Computed values

Within RPBE on rescaled PBEsol geometries, a freestanding 0.4-nm-thick (0001)-oriented thin film of hexagonal Co (P6_3/mmc) (2 monolayers) (remark: this method missed its lab check on elements' work functions) is found to have an electron work function of 4.78 eV.
Within r2SCAN+rVV10, a freestanding anatase-phase (I41/amd) TiO2 nanosheet with (001) faces and 6 cation layers (nothing adsorbed on either face) (remark: not checked against measurements; these methods wrongly put other TiO2 phases below rutile) is found to have a relative energy E_rel (bulk P42/mnm rutile = 0) of 398.6 meV per cation and an energy of the parent bulk crystal relative to bulk rutile (P42/mnm) of -4.3 meV per cation.